| Crystal | System | Method | Remark | Result |
|---|---|---|---|---|
| amorphous Si3N4 (F: 4.3 nm⁻², NH: 4.3 nm⁻²) | C atom (bonded to H and 2 C; one of 3 alike) of intact adsorbed pyridine, coverage = 0.86/nm2 | PBEsol ΔSCF on r2SCAN+rVV10 geometries | its lab check passed, but had no case like this; one small patch, and a learned potential made the glass; the surface is metastable, as it has a lower form; less sure, as electrons probably drifted into a level that the hole pulls down | core-level C 1s binding energy (from the vacuum level of the adsorbate-free surface, calibrated to one measured line) 291.21 eV |
| bare monoclinic-phase ZrO2 (-111) substrate | C atom (bonded to H, 2 C and Co; one of 5 alike) of intact adsorbed CoCp(CO)2, coverage = 0.75/nm2 | HSE06 ΔSCF on r2SCAN+rVV10 geometries | its lab check passed, but had no case like this; less sure, as electrons probably drifted into a level that the hole pulls down | core-level C 1s binding energy (from the vacuum level of the adsorbate-free surface, calibrated to one measured line) 289.58 eV |
| Si0.5Ge0.5(100)-(2×1) slab whose dimer atoms each carry one Cl | C atom (in C2H6Al; bonded to 3 H and Al; one of 2 alike) of reacted AlMe3 (split into C2H6AlCl (with Cl from the slab, on Cl) and CH3 (on Si)), coverage = 0.82/nm2 | PBEsol ΔSCF on r2SCAN+rVV10 geometries | its lab check passed, but had no case like this; one random arrangement of the alloy; other products may be lower | core-level C 1s binding energy (from the vacuum level of the adsorbate-free surface, calibrated to one measured line) 288.53 eV |
| Ru(0001) (clean surface) | C atom (bonded to O and Co; one of 2 alike) of intact adsorbed dicobalt hexacarbonyl tert-butylacetylene, coverage = 0.63/nm2 | RPBE ΔSCF on r2SCAN+rVV10 geometries | its lab check passed, but had no case like this; partly dissociated, with a bond stretched by over 18% | core-level C 1s binding energy (from the Fermi level, calibrated to one measured line) 285.70 eV |
| Al(111) (clean surface) | C atom (in C11H10Co2O5; bonded to H, C and 2 Co) of the adsorbed product of the step CCTBA → CO* + C11H10Co2O5* (CCTBA dissociates at its Co-C bond), coverage = 0.91/nm2 | RPBE ΔSCF on r2SCAN+rVV10 geometries | its lab check passed, but had no case like this; the product may have lower forms; a charge-transfer final state, so the main line may lie higher | core-level C 1s binding energy (from the Fermi level, calibrated to one measured line) 284.24 eV |
| α-cristobalite SiO2(101) with 4.9 Cl per nm² | C atom (in CH3AlCl; bonded to 3 H and Al) of reacted AlMe2Cl (split into CH3AlCl2 (with Cl from the slab, on Cl) and CH3 (on Si)), coverage 0.61 per nm² | HSE06 ΔSCF on r2SCAN+rVV10 geometries | its lab check passed, but had no case like this; other products may be lower | core-level C 1s binding energy (from the vacuum level of the adsorbate-free surface, calibrated to one measured line) 289.15 eV |
| clean Ge(100)-p(2×2) with buckled dimers | C atom (in C8H13Pt; bonded to 3 C and Pt) of reacted Pt(MeCp)Me3 (split into C8H13Pt (on Ge) and CH3 (on Ge)), coverage = 0.78/nm2 | HSE06 ΔSCF on r2SCAN+rVV10 geometries | its lab check passed, but had no case like this; other products may be lower | core-level C 1s binding energy (from the vacuum level of the adsorbate-free surface, calibrated to one measured line) 289.89 eV |
| clean (10-10) surface of wurtzite ZnO | C atom (bonded to 2 H, C and S) of intact adsorbed EtSH, coverage = 0.75/nm2 | HSE06 ΔSCF on r2SCAN+rVV10 geometries | its lab check passed, but had no case like this; at best metastable, as a reacted form is lower | core-level C 1s binding energy (from the vacuum level of the adsorbate-free surface, calibrated to one measured line) 291.34 eV |